{"compound": "F6 Hf1 Sr1", "space_group": "Cmme", "method": "r2SCAN", "a-axis hole effective mass [m_0]": 2.4, "hole effective mass along [001] [m_0]": 4.5, "hole effective mass along the b axis [m_0]": 7.9}
{"compound": "Li2 Nb1 O4 Ta1", "space_group": "P6̄m2", "method": "r2SCAN", "mh (∥ ab) [m_0]": 0.63, "hole effective mass along [001] [m_0]": 2.9}
{"compound": "Al2 Au1 Ba1 Ge1", "space_group": "I4mm", "method": "r2SCAN", "Ba 5d projected DOS at the Fermi level (states/eV per Ba atom)": 0.37, "Au 5d projected DOS at the Fermi level (states/eV per Au atom)": 0.068, "Al 3p projected DOS at the Fermi level (states/eV per Al atom)": 0.27, "Ge 4s projected DOS at the Fermi level (states/eV per Ge atom)": 0.014, "Ge 4p projected DOS at the Fermi level (states/eV per Ge atom)": 0.17}
{"compound": "Ca2 Ir3 O8", "space_group": "C2/m", "system": "193Ir Mössbauer spectrum", "method": "r2SCAN", "average isomer shift relative to Ir metal [mm/s]": -0.82}
{"compound": "Pb3O(OH)2I2", "space_group": "C2/m", "method": "r2SCAN", "Pugh ratio (K/G)": 2.15, "longitudinal sound velocity [km s⁻¹]": 2.02, "vt [km s⁻¹]": 1.08, "vm [km s⁻¹]": 1.21, "T_Debye [K]": 124, "κ_min [W/(m·K)]": 0.28}
{"compound": "Pd4 Sb3 Sn1 Sr2", "space_group": "P4̄m2", "method": "r2SCAN", "width of the energy range where the principal components of Re ε differ in sign [eV]": 0.00, "mean imaginary dielectric constant ε₂ due to interband transitions at wavelengths of 800 to 2500 nm": 28}
{"compound": "Sr3SnGe3", "space_group": "Cmcm", "method": "r2SCAN", "total DOS at the Fermi energy calculated with SOC [per eV per atom]": 0.35}
{"compound": "Hf3Bi2Te2", "space_group": "C2/m", "method": "r2SCAN+rVV10", "CIELAB lightness L*": 70, "a* coordinate in CIELAB color space": -1, "yellowness (b*)": -2, "metric chroma C*ab": 2}
{"compound": "Ge2 Hf2 Nb1 V1", "space_group": "Immm", "method": "r2SCAN", "⟨q_Bader⟩(Hf) [e]": 1.36, "⟨q_Bader⟩(Nb) [e]": 0.34, "⟨q_Bader⟩(V) [e]": 0.51, "⟨q_Bader⟩(Ge) [e]": -1.78}
{"compound": "Ca1 Co4 O8", "space_group": "C2/m", "method": "r2SCAN+U", "elastic tensor component C46 [GPa]": -9.7}
{"compound": "As2 Yb1 Zn2", "space_group": "P3̄m1", "method": "r2SCAN", "CIELAB lightness L*": 66, "a* coordinate in CIELAB color space": 0.00, "yellowness (b*)": -9, "metric chroma C*ab": 9}
{"compound": "Au2 Cu9 Pt1", "space_group": "P4/mmm", "method": "r2SCAN", "ε2^inter(3 eV)": 8.4, "ε2^inter(5 eV)": 5.0}